{"formula": "Te3SeO8", "sg": "P-1", "xc": "r2SCAN+rVV10", "E_f [eV atom⁻¹]": -1.06}
{"formula": "Pb₁₆ThTi₇O₃₂", "sg": "Cm, No. 8", "xc": "r2SCANh", "E_f [eV atom⁻¹]": -2.08}
{"formula": "TiTa₁₄W", "sg": "Cmmm, No. 65", "xc": "DFT (PBEsol)", "E_f [eV atom⁻¹]": 0.00}
{"formula": "ScZr4N5", "sg": "I4/m", "xc": "r2SCAN meta-GGA", "E_f [eV atom⁻¹]": -2.01}
{"formula": "Ba₁₅YZr₄Ti₁₂O₄₈", "sg": "Cm, No. 8", "xc": "r2SCAN meta-GGA", "E_f [eV atom⁻¹]": -3.45}
{"formula": "KSmP₂S₆", "sg": "P2₁, No. 4", "xc": "r2SCAN+rVV10", "E_f [eV atom⁻¹]": -1.16}
{"formula": "TiGe", "sg": "Pnma", "xc": "r2SCAN+rVV10", "E_f [eV atom⁻¹]": -0.66}
{"formula": "KLaSiSe₄", "sg": "P2₁, No. 4", "xc": "r2SCAN meta-GGA", "E_f [eV atom⁻¹]": -1.51}
{"formula": "K₂SrNb₂O₇", "sg": "I4/mmm, No. 139", "xc": "r2SCAN+rVV10", "E_f [eV atom⁻¹]": -2.95}
{"formula": "GaSe2", "sg": "P-1", "xc": "r2SCAN+D4", "E_f [eV atom⁻¹]": -0.49}
{"formula": "Er₄RuHg", "sg": "F4̄3m, No. 216", "xc": "r2SCAN+rVV10", "E_f [eV atom⁻¹]": -0.46}
{"formula": "zinc blende aluminum phosphide", "case": "non-spin-polarized", "observed": "AlP (cubic, F-43m): formation enthalpy = -164.4 kJ/mol (298 K)", "xc": "r2SCAN meta-GGA", "E_f [eV atom⁻¹]": -0.75}
{"formula": "Pb₅Zr₃Ti₂O₁₅ (PZT 60/40)", "sg": "Cm, No. 8", "xc": "HSE06 hybrid DFT", "E_f [eV atom⁻¹]": -2.46}
{"formula": "sulvanite copper niobium sulfide", "sg": "P4̄3m, No. 215", "xc": "r2SCAN meta-GGA", "E_f [eV atom⁻¹]": -0.71}
{"formula": "Sc₃ZnN", "sg": "R3̄c, No. 167", "xc": "r2SCAN meta-GGA", "E_f [eV atom⁻¹]": -1.11}
{"formula": "CsBiSiS₄", "sg": "P2₁/c, No. 14", "xc": "r2SCAN+rVV10", "E_f [eV atom⁻¹]": -0.97}
{"formula": "Sc₂Rh₅Si", "sg": "Pbam, No. 55", "xc": "r2SCAN meta-GGA", "E_f [eV atom⁻¹]": -0.93}
{"formula": "Zr₃Pd₁₂Zn", "sg": "P4/mmm, No. 123", "xc": "r2SCAN meta-GGA", "E_f [eV atom⁻¹]": -0.74}
{"formula": "Ni₂CrSe₄", "sg": "Cm, No. 8", "xc": "r2SCAN meta-GGA", "E_f [eV atom⁻¹]": -0.49}
{"formula": "HfNi4Au", "sg": "F-43m", "xc": "r2SCAN meta-GGA", "E_f [eV atom⁻¹]": -0.43}
{"formula": "SrNdCuS₃", "sg": "Pnma, No. 62", "xc": "r2SCAN meta-GGA", "E_f [eV atom⁻¹]": -1.92}
{"formula": "SnGeF6", "sg": "I4/mcm", "case": "no spin", "xc": "r2SCAN0", "E_f [eV atom⁻¹]": -2.60}
{"formula": "Y₂Sc₂Ga₂O", "sg": "I4/mmm, No. 139", "xc": "r2SCAN meta-GGA", "E_f [eV atom⁻¹]": -1.47}
{"formula": "Tl₅Nb₂S₄Cl₉", "sg": "Immm, No. 71", "xc": "r2SCAN+rVV10", "E_f [eV atom⁻¹]": -1.26}